## intermetallic TiRhPdCu (Pmmm), neutral point defect Pd(Ti), vs. pure elements, 32 atoms/cell
DFT (r2SCAN) results
formation energy: 2.3 eV

## intermetallic Ru2CoAl3 (P4/nmm), (100) surface, 6.2 Å thick film
DFT (PBEsol) results
magnetic moment: 0.1 μB/atom

## intermetallic CoPdNi4 (Cmmm)
SevenNet-0 (machine-learned potential) results
volume: 12 Å³/atom

## HfAuAl (P-62m), (10-10) surface, 11.7 Å film
DFT (PBEsol) results
density of states within about 0.2 eV of the Fermi level: 0.650 states/eV per atom

## iron aluminum silicide Fe2Al3Si (Fd-3m), point defect As(Al), sublattice concentration 1/12
DFT (r2SCAN) results
density of states within about 0.4 eV of the Fermi level: 0.504 states/eV per atom

## strontium copper oxide SrCu3O4 (Cmmm)
DFT (PBEsol) results
magnetic moment: 0.0 μB/atom

## Ti2PdZn (F-43m), Mn substituting for Ti (next to 4 Pd and 4 Ti), 1 in 16
DFT (r2SCAN) results
density of states within about 0.4 eV of the Fermi level: 0.704 states/eV per atom
spin polarisation near the Fermi level: 52.92 %
net spin moment of the cell: 21.84 μB
largest spin moment on one atom: 4.006 μB

## AgBS2 (R3c)
DFT (PBEsol) results
static dielectric constant: 7